[PBEsol] LaIn, slab cut parallel to the (110) plane, about 14 Å thick, with Cd for the outermost In: average nearest-neighbor distance = 3.311 Å, z_max − z_min of the atomic positions = 10.91 Å, nearest-neighbour separation between a substitutional atom and the host film = 3.315 Å
[HISS] monoclinic TaWSi4 in C2/m, No. 12: density of states N(E) averaged over approximately EF ± 0.4 eV = 0.193 states/eV per atom
[HSEsol] orthorhombic BaGa2Ge2 (110) in Cmcm, No. 63, 12.2 Å film: WF = 3.11 eV
[optB86b-vdW+SOC] MnIr3Al2 in P4/mmm, neutral Al vacancy, 24-atom cell: density of states N(E) averaged over approximately EF ± 0.4 eV = 0.559 states/eV per atom, net spin magnetic moment per cell = 0.466 Bohr magnetons, highest spin magnetic moment among all atomic sites = 3.310 Bohr magnetons, maximum magnitude of the site-projected orbital moment = 0.114 Bohr magnetons